Computed values

When In₂Ga₂ZnCuO₈ (Pm, No. 6) is calculated with PBEsol, the DOS within ~0.4 eV of EF is 0.166 states/eV per atom, the electron spin polarization in an energy window around EF is -80.60 %, the largest single-site spin moment (m_max) is 0.611 μB and the mixing enthalpy with respect to R3m InGaZnO₄ and R3m InGaCuO₄ is 10.67 meV per atom.